Computed values

ZrGe₂F₈ in C2/m was studied in r²SCAN+rVV10 (remark: elastically unstable), where its elastic constant (C46) equals 6.7 GPa.
Within r2SCAN, PrGa in Cmcm is found to have an elastic constant (C11) of 92.5 GPa, an elastic constant (C12) of 39.9 GPa, an elastic constant (C13) of 35.6 GPa, an elastic constant (C22) of 90.6 GPa, an elastic constant (C23) of 33.9 GPa and an elastic constant (C33) of 101 GPa.
Within r²SCAN+rVV10, CaGeTe₂ in Pm is found to have an elastic constant (C11) of 61.5 GPa, an elastic constant (C12) of 34.0 GPa, an elastic constant (C13) of 6.9 GPa, an elastic constant (C22) of 77.7 GPa, an elastic constant (C23) of 7.7 GPa and an elastic constant (C33) of 84.5 GPa.
Within r2SCAN, La₃Mg₇Ga₄ in C2/m is found to have an elastic constant (C11) of 112 GPa, an elastic constant (C12) of 24.8 GPa, an elastic constant (C13) of 16.6 GPa, an elastic constant (C22) of 101 GPa, an elastic constant (C23) of 43.9 GPa and an elastic constant (C33) of 81.2 GPa.
Within r2SCAN, VW₅Mo₆ in Immm is found to have an elastic constant (C44) of 120 GPa, an elastic constant (C55) of 169 GPa and an elastic constant (C66) of 120 GPa.
La₄PtTe₂S in P2/m was studied in r²SCAN+rVV10, where its elastic constant (C44) equals 39.6 GPa, its elastic constant (C55) equals 39.2 GPa, its elastic constant (C66) equals 23.5 GPa, its elastic constant (C15) equals -10.8 GPa, its elastic constant (C25) equals 17.4 GPa and its elastic constant (C35) equals 2.4 GPa.
Within r2SCAN, orthorhombic RhGe is found to have an elastic constant (C44) of 80.2 GPa, an elastic constant (C55) of 85.7 GPa and an elastic constant (C66) of 95.2 GPa.
CuMo₂SbO₈ in C2/c was studied in r2SCAN, where its elastic constant (C11) equals 149 GPa, its elastic constant (C12) equals 49.0 GPa, its elastic constant (C13) equals 36.9 GPa, its elastic constant (C22) equals 132 GPa, its elastic constant (C23) equals 42.4 GPa and its elastic constant (C33) equals 158 GPa.
NiCr₃P₆Te₂O₂₄ in P1 was studied in r²SCAN+U, where its elastic constant (C44) equals 56.3 GPa, its elastic constant (C55) equals 58.8 GPa, its elastic constant (C66) equals 55.4 GPa, its elastic constant (C14) equals -13.7 GPa, its elastic constant (C15) equals 10.9 GPa and its elastic constant (C16) equals 1.0 GPa.
Within r2SCAN, Sc₄MnRu₃ in I4/mmm is found to have an elastic constant (C11) of 201 GPa, an elastic constant (C12) of 107 GPa, an elastic constant (C13) of 81.7 GPa, an elastic constant (C33) of 201 GPa, an elastic constant (C44) of 54.8 GPa and an elastic constant (C66) of 71.6 GPa.
Within r2SCAN, ZnHfO₃ in R-3c is found to have an elastic constant (C11) of 371 GPa, an elastic constant (C12) of 187 GPa, an elastic constant (C13) of 135 GPa, an elastic constant (C33) of 242 GPa, an elastic constant (C44) of 93.4 GPa and an elastic constant (C14) of -11.9 GPa.
Rb₃PS₄ in Pnma was studied in r²SCAN+rVV10, where its elastic constant (C11) equals 34.7 GPa, its elastic constant (C12) equals 16.4 GPa, its elastic constant (C13) equals 13.7 GPa, its elastic constant (C22) equals 30.8 GPa, its elastic constant (C23) equals 14.4 GPa and its elastic constant (C33) equals 35.1 GPa.
Within r2SCAN, Sc₂Se₃ in Immm is found to have an elastic constant (C44) of 21.7 GPa, an elastic constant (C55) of 40.4 GPa and an elastic constant (C66) of 33.5 GPa.
Sc₄MgNi₅ in P4/mmm was studied in r2SCAN, where its elastic constant (C11) equals 167 GPa, its elastic constant (C12) equals 85.6 GPa, its elastic constant (C13) equals 79.9 GPa, its elastic constant (C33) equals 169 GPa, its elastic constant (C44) equals 51.4 GPa and its elastic constant (C66) equals 58.5 GPa.
Sr₂Cu₅Zn₄ in Fmmm was studied in r2SCAN, where its elastic constant (C11) equals 101 GPa, its elastic constant (C12) equals 46.3 GPa, its elastic constant (C13) equals 76.8 GPa, its elastic constant (C22) equals 80.6 GPa, its elastic constant (C23) equals 47.9 GPa and its elastic constant (C33) equals 117 GPa.
Within r2SCAN, Zn2B2O5 in P-1 is found to have an elastic constant (C44) of 75.7 GPa, an elastic constant (C55) of 33.2 GPa, an elastic constant (C66) of 46.8 GPa, an elastic constant (C14) of -9.0 GPa, an elastic constant (C15) of 15.1 GPa and an elastic constant (C16) of -14.3 GPa.
C₈H₁₃ClN₄O₃ in C2 was studied in r²SCAN+rVV10, where its elastic constant (C46) equals -1.2 GPa.
Ba2SnS3F2 in Pnma was studied in r2SCAN, where its elastic constant (C11) equals 79.8 GPa, its elastic constant (C12) equals 33.9 GPa, its elastic constant (C13) equals 21.7 GPa, its elastic constant (C22) equals 78.6 GPa, its elastic constant (C23) equals 33.3 GPa and its elastic constant (C33) equals 60.9 GPa.
Within r2SCAN, Ca₆ZnIn₅ in Cmmm is found to have an elastic constant (C44) of 39.6 GPa, an elastic constant (C55) of 39.8 GPa and an elastic constant (C66) of 9.0 GPa.
Within r2SCAN, NbPd₆Al in P4/mmm is found to have an elastic constant (C11) of 285 GPa, an elastic constant (C12) of 156 GPa, an elastic constant (C13) of 157 GPa, an elastic constant (C33) of 276 GPa, an elastic constant (C44) of 110 GPa and an elastic constant (C66) of 113 GPa.
Mg₅Rh₆Si in Cmmm was studied in r2SCAN, where its elastic constant (C44) equals 84.0 GPa, its elastic constant (C55) equals 76.9 GPa and its elastic constant (C66) equals 73.4 GPa.
C₁₀H₁₂ClN₃O in P-1 was studied in r²SCAN+rVV10, where its elastic constant (C24) equals -3.7 GPa, its elastic constant (C25) equals 0.0 GPa, its elastic constant (C26) equals -3.6 GPa, its elastic constant (C34) equals -5.0 GPa, its elastic constant (C35) equals -8.6 GPa and its elastic constant (C36) equals 1.4 GPa.
Within r2SCAN, CuTaO3 in C2/m is found to have an elastic constant (C11) of 124 GPa, an elastic constant (C12) of 47.4 GPa, an elastic constant (C13) of 58.1 GPa, an elastic constant (C22) of 110 GPa, an elastic constant (C23) of 42.4 GPa and an elastic constant (C33) of 194 GPa.
Within r2SCAN, Ba₂InRuO₆ in Fm-3m is found to have an elastic constant (C11) of 279 GPa, an elastic constant (C12) of 94.7 GPa and an elastic constant (C44) of 83.1 GPa.